Calculations on Ti2InGe in P4/mmm, #123 with AM05 (remark: doubtful: it includes the strain energy of another functional's geometry) yield a formation enthalpy of -0.38 eV per atom.

Calculations on InB3N3Sb in Cm with HSE06 hybrid DFT (remark: doubtful: it relaxed to a cell whose proportions differ from the given one's by over 8%) yield a mean density of states in a window of roughly ±0.2 eV centred on EF of 0.174 states/eV per atom.

With r2SCAN meta-GGA, we obtain for BiScCl6 in R-3, #148 a hole effective mass (harmonic mean over directions) of 1.838 m₀, a Hill-averaged shear modulus GH of 16.46 GPa, a Young's modulus E in the Hill approximation of 40.32 GPa, an elastic modulus C11 of 42.29 GPa and an elastic modulus C12 of 8.12 GPa.

With r2SCAN+D3(BJ), we obtain for C2H7N3S2 in P-1 a density of 1.690 g cm⁻³, a mean NN distance of 1.191 angstrom, a unit-cell parameter a of 4.596 angstrom, a unit-cell edge length b of 6.964 angstrom, a lattice constant c of 8.661 angstrom and a S-site bond distance averaged over the first neighbor shell of 1.704 angstrom.

Calculations on MgY2GaO in P4/mmm, #123 with MACE-MPA-0 (machine-learned potential) yield a lowest zone-centre optic mode frequency (negative when imaginary) of 104.3 cm-1.

Calculations on TiCo4Pt3 in I4/mmm, #139 (under 9 GPa pressure) with DFT-LDA yield a net magnetic moment μ of 0.63 Bohr magnetons per atom.

Calculations on Ta5Sb in P-62m, #189 with SevenNet-l3i5 (machine-learned potential) yield a formation enthalpy of 0.05 eV per atom.

Calculations on NbTaGe in P4/nmm, #129 with vdW-DF2 yield a mean density of states in a window of roughly ±0.2 eV centred on EF of 0.536 states/eV per atom.

With r2SCAN meta-GGA, we obtain for FeBi2O6 in Pnnm (at 20 GPa) a net magnetic moment μ of 0.11 Bohr magnetons per atom.

With DFT (PBEsol), we obtain for Ti3TaCo4Al4 in Pmm2 (+0.5% biaxial strain in the (001) plane) a mean density of states in a window of roughly ±0.4 eV centred on EF of 1.019 states/eV per atom, an energy relative to the unstrained structure of 0.459 meV atom⁻¹ and a mean in-plane stress σ∥ (positive = tensile) of 0.946 GPa.

With r2SCAN meta-GGA, we obtain for Li2MgCoN2 in R3m (remark: not the ground state) a net magnetic moment μ of 0.50 Bohr magnetons per atom.

With AM05, we obtain for TiAuNiGa in F-43m, #216 (keeping the TiPdNiGa lattice) a net magnetic moment μ of 0.00 Bohr magnetons per atom.

With r2SCAN meta-GGA, we obtain for MnRu3Ga4 in P4/mmm, #123 (remark: doubtful: it includes the strain energy of another functional's geometry) a formation enthalpy of -0.33 eV per atom.

With r2SCAN meta-GGA, we obtain for BaMgCu in P4/nmm, #129 an atomic volume of 30.3 Å^3/atom.

With GFN1-xTB (tight binding), we obtain for B5AlP5As in P3m1, #156 (uniaxial [11-20] strain of +3%) a calculated E_gap of 0.54 eV.

Calculations on InGa2Al4P7 in Imm2 with DFT (PBEsol) yield an effective mass of electrons of 0.37 m₀.